Simulation summary

crystal & symmetry & system & measured & theory & remark & result \\
\hline
Rb3AgTe & P63/m & on the lattice of Cs3AgTe & - & revTPSS & - & computed band gap 0.0 eV \\
HgSr2O2Cl2 & C2/m & (001) in-plane biaxial strain of +1%, no out-of-plane cell relaxation & - & r2SCAN & without LO-TO splitting & highest zone-center phonon 603 cm-1 \\
TeSeO6 & R-3 & +2.4% uniaxial strain along [0001], other dimensions held & - & PBEsol & doubtful & mean electronic relative permittivity 6.710; long-wavelength refractive index (mean over directions) 2.590 \\
ordered Mg0.5Zn0.5Te & Pmc2_1 & biaxially strained by -1.2% in the (100) plane & - & vdW-DF-C09 & - & computed band gap 1.7 eV \\
V5Fe & Cmmm & - & - & HSE06 & - & density of states within about 0.2 eV of the Fermi level 0.733 states/eV per atom \\
Ga2CuRh4Y & P4/mmm & - & - & MS0 & doubtful: it includes the strain energy of another functional's geometry & formation energy -0.6 eV/atom \\
Ga2Ag3Dy & P6/mmm & - & - & HSE06 & - & largest spin moment on one atom 4.358 μB \\
BiInRb2I6 & R-3 & biaxially strained by -2.4% in the (11-20) plane & - & PET-MAD-S 1.6 (machine-learned potential) & - & energy relative to the unstrained cell -0.270 meV/atom; mean in-plane stress, positive in tension -0.382 GPa \\
In3CuPd4 & P4/mmm & - & - & PBEsol & - & density of states within about 0.2 eV of the Fermi level 0.355 states/eV per atom \\
Cu2SiS2Se & Imm2 & - & - & r2SCAN & - & volume 19 Å³/atom \\
FeNbV2 & Fm-3m & - & - & HSE06 & - & density of states within about 0.2 eV of the Fermi level 0.648 states/eV per atom; mean Fermi velocity 4.446 10⁵ m/s; shear modulus (Hill average) 60.37 GPa; Young's modulus (Hill average) 165.7 GPa; elastic constant C11 389.9 GPa; elastic constant C12 128.5 GPa \\
ordered Hg0.5Mg0.5S0.75Se0.25 & Pmm2 & - & - & HISS+SOC & - & volume 25 Å³/atom \\
ZrTaN2 & Pmc2_1 & - & - & PET-OMAD-S (machine-learned potential) & - & bulk modulus 207 GPa \\
IrRu7 & Fmm2 & - & - & MACE-MPA-0 (machine-learned potential) & - & shear modulus (Hill average) 222.1 GPa; Young's modulus (Hill average) 555.2 GPa; Poisson's ratio (Hill average) 0.250; longitudinal speed of sound in a polycrystal 7.050 km/s; transverse speed of sound in a polycrystal 4.071 km/s; elastic Debye temperature 559.1 K \\
wurtzite beryllium monosulfide & P6_3mc & (11-20) in-plane biaxial strain of +1.5%, no out-of-plane cell relaxation & - & TASK & - & computed smallest direct gap 6.498 eV \\
ordered In0.2Al0.8P & R3m & at 1.5 GPa & - & PET-OMAD-S (machine-learned potential) & without LO-TO splitting & highest zone-center phonon 471 cm-1 \\
ordered Ga0.25Al0.75P0.75As0.25 & Pm & - & - & DD-RSH-CAM & - & computed band gap 2.2 eV \\
Al3NiCo2 & C2/m & biaxially strained by -3% in the (001) plane & - & HSE06 & without LO-TO splitting & highest zone-center phonon 444 cm-1 \\
InTi & P4/mmm & - & - & TM & - & volume 19 Å³/atom \\
sodium yttrium tetrafluoride & P4/mmm & - & - & G0W0+BSE & - & binding energy of the lowest direct exciton 2.120 eV; energy of the lowest bright exciton 9.368 eV; refractive index at 589 nm with excitons 1.510 \\
WRh2 & Immm & on the lattice of WCo2 & - & PBEsol+SOC & - & computed band gap 0.0 eV \\
TlPbRbBr6 & P312 & - & - & evGW0@r2SCAN & - & computed band gap 3.6 eV \\
PtPd2In & P4/mmm & - & - & PBEsol & - & elastic constant C13 170.9 GPa; elastic constant C33 233.6 GPa; elastic constant C44 88.99 GPa; Poisson's ratio (Hill average) 0.362; longitudinal speed of sound in a polycrystal 4.415 km/s; transverse speed of sound in a polycrystal 2.055 km/s \\
W5Nb3 & Pmm2 & - & - & PET-OMAD-S (machine-learned potential) & - & bulk modulus 244 GPa \\
TaPd2Al & P4/mmm & +2% biaxial strain in the (001) plane & - & HSE06 & - & density of states within about 0.2 eV of the Fermi level 0.494 states/eV per atom; mean Fermi velocity 6.339 10⁵ m/s; energy relative to the unstrained cell 7.351 meV/atom; mean in-plane stress, positive in tension 4.039 GPa \\
MgNi2Al & P63/mmc & - & - & PBEsol & - & formation energy -0.3 eV/atom \\
Sc4As3Se & Cmmm & fixed Sc4Sb3Se cell & - & HSE06 & - & lowest optical phonon at the zone centre (negative if imaginary) 97.95 cm⁻¹ \\
B5Al3P5As3 & P3m1 & - & - & PET-OMAD-S (machine-learned potential) & - & elastic constant C44 50.77 GPa; Poisson's ratio (Hill average) 0.254; Vickers hardness (empirical estimate) 9.681 GPa; longitudinal speed of sound in a polycrystal 7.468 km/s; transverse speed of sound in a polycrystal 4.287 km/s; elastic Debye temperature 570.9 K \\
magnesium germanium diphosphide & Pna2_1 & - & MgGeP2 (sphalerite, F-43m): band gap = 2.0 eV & mBJ & - & computed band gap 2.1 eV \\
ScY3Mg2 & P4/mmm & -3% strain applied along the [100] axis & - & HSE06 & - & computed band gap 0.0 eV \\
Sn2Pb3S2Se3 & R3m & biaxially strained by -0.5% in the (11-20) plane & - & HSE06 & - & volume 27 Å³/atom \\
MgSr2S3 & P-3m1 & - & - & HSE06 & - & computed smallest direct gap 4.103 eV \\